Simulation summary

Formula & Space group & Case & Theory & Remark & Result \\
\hline
BN & F-43m & N vacancy at an intrinsic stacking fault on the (111) plane, charge +1 & PBEsol on r2SCAN geometries & not checked against measurements & dopant segregation energy at the site closest to the fault plane, taken from the side of the polar fault with the lower dopant energy, negative values meaning segregation is favored 0.257 eV; minimum segregation energy over sites near the planar fault, for the side of the polar fault on which the defect has the lower energy, negative if bound to the fault 0.051 eV \\
low-density a-InGaZnO4 (ρ = 5.53 g/cm³) & - & In atom (bonded to 5 O at 2.05 to 2.22 Å) (the higher in coupling of 2 such), defect-free, quenched sample 1 & r2SCAN meta-GGA & such values missed their lab check, which had only other elements; a learned potential made the glass & nuclear quadrupole interaction constant C_Q(¹¹⁵In) 163 MHz; EFG asymmetry parameter η 0.53 \\
glassy GeSe2 & - & reaction Se-Se + HF → Se-F + H-Se of one molecule with one Se-Se bond, at one 2.36 Å bond picked as typical, with the attacked Se bonded to 1 Se and 1 Ge, and the leaving Se to 1 Ge and 1 Se at an angle of 98° to the bond & PBE0-D3(BJ) on r2SCAN+rVV10 geometries & barely checked against measurements; a learned potential made the glass; probably about 0.2 eV too low, to judge by coupled cluster on molecules; the attacked bond doesn't fully break; a higher saddle may lie on the way & transition-state energy relative to the gas-phase molecule and pristine glass 2.24 eV; reaction barrier measured from the molecule's most stable state beside the bond 2.54 eV \\
atomic H adsorbed on chlorinated α-Al2O3(0001), with 5.1 terminal Cl and 5.1 bridging OH per nm² & - & coverage 0.73 per nm² & ωB97M-V//r2SCAN+rVV10 & not checked against measurements & adsorption energy (negative if bound) 0.08 eV; E_ad referenced to 0.5 H2 2.43 eV \\
N2H4* + Cl* → NH2NH* + HCl* on the N-terminated ε-TaN(10-11) surface & - & - & harmonic transition-state theory on rev-vdW-DF2 & this method missed its lab check on barriers; probably too high; only an estimate, as no saddle converged; a reactant or product has no intact minimum & log10 of the forward reaction rate per site in s⁻¹ at unit coverages and 200 °C -3.5; log10 of the forward reaction rate per site in s⁻¹ at unit coverages and 300 °C -0.2; log10 of the forward reaction rate per site in s⁻¹ at unit coverages and 400 °C 2.2 \\
hexagonal HfRuP & - & r2SCAN structure & r2SCAN meta-GGA & - & ρ₀λ product along a (constant mean free path approximation) 33.0 ×10⁻¹⁶ Ω m²; c-axis ρ₀λ figure of merit in the constant-mean-free-path approximation 7.85 ×10⁻¹⁶ Ω m²; ρλ (constant λ, from direction-averaged σ) 16.0 ×10⁻¹⁶ Ω m² \\
non-crystalline Ga2O3 & - & Ga atom (bonded to 5 O; 2.77 Å from the defect) at interstitial H (charge +1; as a hydroxyl; nearest metals Ga at 2.3 Å, Ga at 2.4 Å, Ga at 2.4 Å, Ga at 2.8 Å and Ga at 3.0 Å) & r2SCAN meta-GGA & such values missed their lab check; a learned potential made the glass & ⁷¹Ga quadrupolar coupling constant C_Q -12.7 MHz; EFG asymmetry parameter η 0.53 \\
Mo in place of one Cu atom in the top plane of the Cu(110) surface & - & - & BEEF-vdW on rescaled rev-vdW-DF2 geometries & the same calculation in rev-vdW-DF2 missed its lab check on pure metals; magnetic, but relaxed without spin & Mo-for-Cu substitution energy vs. solid molybdenum and copper 2.82 eV; segregation energy relative to the equivalent site 3.7 Å below the surface (negative if this site is favored) 1.06 eV \\
free pair of neutral rubidium and barium atoms & - & lowest electronic state found, spin-unrestricted & scalar-relativistic r2SCAN & - & excess of α over β electrons at an interatomic distance of 0.9 Å 1; excess of α over β electrons at an interatomic distance of 1 Å 1; excess of α over β electrons at an interatomic distance of 1.1 Å 1; excess of α over β electrons at an interatomic distance of 1.2 Å 1; excess of α over β electrons at an interatomic distance of 1.3 Å 1; excess of α over β electrons at an interatomic distance of 1.4 Å 3 \\
iPrOH adsorbed on hydroxylated monoclinic ZrO2(-111), with 4.5 bridging OH per nm² & - & coverage 0.75 per nm², intact & r2SCAN+rVV10 & a bond of the surface opens & shortest interfacial O-Zr bond, adsorbate O to substrate Zr 2.24 angstrom; closest H···O hydrogen-bonding contact from adsorbate O-H to the acceptor O 1.46 angstrom; largest change in O–H bond distance upon adsorption 0.093 angstrom; largest change in C–O bond distance upon adsorption 0.011 angstrom \\
Si-H bond oxidation by H2O2 in aqueous solution (Si cluster model Si(SiH3)2(OH)-H) & - & 3 further explicit waters, etchant at 1 mol/L, multistep oxidation & DLPNO-CCSD(T)/CBS//B3LYP-D4 plus ωB97M-V/SMD solvation & this method missed its lab check; the change with temperature is unreliable & log10 of the reaction rate per bond in 1/s from the Eyring equation at 80 °C with 1 M etchant -7.5 \\
amorphous SiO2 on β-Ga2O3(-201) & - & O atom (bonded to 1 Si at 1.64 Å and 2 Ga at 2.04 to 2.08 Å; 1.3 Å into the β-Ga2O3 from the interface) in a stack & HSE06 ΔSCF & atoms' shifts narrowly missed their lab check; one small model of the interface & O 1s core-level shift relative to the mean binding energy inside the β-Ga2O3 0.73 eV \\
gaseous Si(NH2)3(OCH3) & - & - & ωB97X-D3(BJ) & - & μ_tot 1.19 D \\
CH2C adsorbed on the Al-terminated (110) surface of γ-TiAl & - & - & rev-vdW-DF2 & - & nearest-neighbour C_ads–Al_surf distance 2.08 angstrom; nearest-neighbour C_ads–Ti_surf distance 2.11 angstrom; C–C bond length in the adsorbate 1.47 angstrom; C–H bond length in the adsorbate 1.10 angstrom \\
clean Ru(0001) & - & reaction WF4* → WF3* + F* (further dissociation; following WF6 → WF5* + F* and then WF5* → WF4* + F*; the grafted W is bonded to three Ru of the surface), 1.01 nm² cell & transition-state theory on RPBE//r2SCAN+rVV10 & not checked against measurements & log10 of k in 1/s for the activated step at a temperature of 100 °C -3.3; log10 of k in 1/s for the activated step at a temperature of 200 °C 0.2; log10 of k in 1/s for the activated step at a temperature of 300 °C 2.5; log10 of k in 1/s for the activated step at a temperature of 400 °C 4.1 \\
an isolated pair of neutral Kr and Pb atoms & - & lowest electronic state found, the interaction energy over the bare nuclei's repulsion & scalar-relativistic r2SCAN & not checked against measurements & screening function χ at an internuclear separation of 0.8 Å 0.0129; screening function χ at an internuclear separation of 0.9 Å 0.00901; screening function χ at an internuclear separation of 1 Å 0.00637 \\
Cl-doped monolayer MoS2, Cl substituting for S at 11.5 nm⁻² & - & removal of one surface atom as MoCl5(g), 1.40 nm² cell & rev-vdW-DF2//r2SCAN+rVV10 & not checked against measurements; an upper bound & removal energy at the easiest site found, with any ligands taken from the surface 9.10 eV \\
one HCl molecule on free-standing graphene with a six-atom hole (one ring) whose 6 rim atoms are replaced by N & - & - & RPBE-D3(0) on r2SCAN+rVV10 geometries & r2SCAN+rVV10 missed its lab check on the few such cases measured; partly strain, at r2SCAN+rVV10's lattice constant & permeation transition-state energy relative to the gas phase 0.88 eV; permeation barrier from the physisorbed state 1.35 eV \\
gas-phase dissociation SnEtCl → SnEt + Cl & - & - & PBE0-D3(BJ)//ωB97X-D3(BJ) & not checked against measurements & ΔE_diss(0 K) 3.98 eV \\
aqueous half-reaction [CrOF4(OH)]⁻ + 3 H⁺ + 3 e⁻ ⇌ [CrF4(H2O)2]⁻ & - & - & PBE0-D3(BJ)/SMD//B3LYP-D4 with no outer waters & the same calculation in ωB97M-V/SMD missed its lab check; the method's mean absolute error on like measurements is 0.38 V & standard reduction potential vs. SHE 2.14 V \\
amorphous In-Ga-Zn oxide (In:Ga:Zn = 3:2:1) & - & 24 Ga atoms, defect-free, quenched sample 1 & r2SCAN meta-GGA & not checked against measurements; a learned potential made the glass & one-sigma scatter of initial-state 1s BE shifts among Ga atoms 0.17 eV; lowest initial-state Ga 1s BE shift relative to the site average -0.23 eV; ΔBE_max(Ga 1s) (initial-state approximation, referenced to the site average) 0.51 eV \\
free pair of neutral vanadium and gold atoms & - & lowest electronic state found, spin-unrestricted & scalar-relativistic r2SCAN & - & excess of α over β electrons at an interatomic distance of 2.2 Å 4 \\
Ca and Ti co-doped wurtzite GaN (16.7% and 16.7% of cation sites, respectively) & - & stress-free, one quasi-random Ga32Ca8Ti8N48 cell & DFT-LDA & not checked against measurements & open-circuit longitudinal sound velocity along the c axis 7.00 km s⁻¹ \\
Si & Fd-3m & C on Si's site at the 90° Shockley partial, Burgers vector 1/6⟨112⟩, line along ⟨110⟩, glide plane (111), core structure: glide set, with the single-period reconstruction, one defect per 15.4 Å of line & HSE06 on r2SCAN geometries & the same calculation in r2SCAN missed its lab check & segregation energy to the dislocation with E_F at VBM + 0.1 eV, sign chosen so that positive means attraction 0.97 eV; segregation energy to the dislocation with E_F at VBM + 0.98 eV, sign chosen so that positive means attraction 0.97 eV \\